{"formula": "Ti₂N", "sg": "P4₂/mnm, #136", "case": "C bound to the Ti vacancy, C neighbouring 6 Ti and 1 N, vacancy creation included, C dissolved from diamond, Ti removed to its elemental phase", "xc": "RPBE on rescaled r²SCAN geometries", "remark": "not checked against measurements", "solution energy (without zero-point energy) [eV]": 2.88}
{"formula": "amorphous multicomponent oxide with In, Ga and Zn cations in a mole ratio of 1:2:1", "case": "O atom (neighbours Ga at 1.89 Å (which has 4 O), In at 2.22 Å (5 O), In at 2.23 Å (5 O), In at 2.44 Å (6 O); 1.75 Å from the defect) at an O vacancy (charge +2; the missing O was bonded to 2 In and 1 Ga; nearest metals Ga at 2.0 Å, In at 2.0 Å, In at 2.9 Å, In at 3.4 Å and Ga at 3.5 Å)", "xc": "LAK with a full core hole on r²SCAN geometries", "remark": "such values missed their lab check; a learned potential made the glass; includes a lasting rearrangement of the glass", "shift of the onset of the O K-edge absorption (relative to the same atom without the defect) [eV]": -0.13, "shift of the centroid of the O K-edge absorption (relative to the same atom without the defect) [eV]": -0.08}
{"formula": "NbPd₂", "sg": "Immm, #71", "xc": "r²SCAN+SOC", "remark": "not checked against measurements", "electron-phonon coupling constant λ": 0.403, "transport electron-phonon coupling constant λ_tr (along a)": 0.520, "transport electron-phonon coupling constant λ_tr (along b)": 0.366, "transport electron-phonon coupling constant λ_tr (along c)": 0.383, "logarithmic average phonon energy ω_log [meV]": 16.2}
{"formula": "Si dangling bond with three C neighbors and an added H atom near the 4H-SiC(11-20)/SiO₂ interface", "case": "0.8 Å into the 4H-SiC from interface 2", "xc": "DFT-HSE06", "remark": "one site in one model; shallow levels aren't counted; a lower structure may be missing", "stable charge across the gap of 4H-SiC [e]": 0.00}
{"formula": "bare Cu(111) substrate", "case": "ordered monolayer of the carboxylic acid C7HF5O2 (R-COOH → RCOO* + ½ H2, R = pentafluorophenyl), packing density 2.6 molecules/nm², 1 per supercell", "xc": "rev-vdW-DF2", "mean number of bonds to the surface [per molecule]": 2, "mean bond length from the molecule's O to the surface's Cu [Å]": 2.01}
{"formula": "reaction BCl₃(PH₃)(g) + e⁻ → BCl₂(PH₃)⁻(g) + Cl(g)", "xc": "CCSD(T)//ωB97X-D3(BJ)", "remark": "not checked against measurements", "thermochemical threshold energy at 0 K [eV]": 3.44}
{"formula": "wurtzite GaN", "sg": "P63mc", "case": "Fe on Ga's site next to interstitial H, charge +1, spin 5/2, about C3v symmetry, nucleus: Ga with 4 N at 1.90 to 2.01 Å and 1 Fe at 2.65 Å, 2.65 Å from the atom with the most spin, mean of 3 alike", "xc": "DFT-HSE06", "remark": "the isotropic part lacks core polarization", "principal ⁶⁹Ga hyperfine value (smallest in size) [MHz]": -0.11, "principal ⁶⁹Ga hyperfine value (middle in size) [MHz]": 0.90, "principal ⁶⁹Ga hyperfine value (largest in size) [MHz]": 2.72}
{"formula": "the aqueous equilibrium C6H11N3O2²⁺ ⇌ C6H10N3O2⁺ + H⁺", "case": "ligand, in any protonation state: L-histidinate", "xc": "r²SCAN-D4/SMD//B3LYP-D4 with 12 explicit outer waters", "remark": "the method's mean absolute error on like measurements is 2.0 log units", "pKa at 25 °C": 0.4}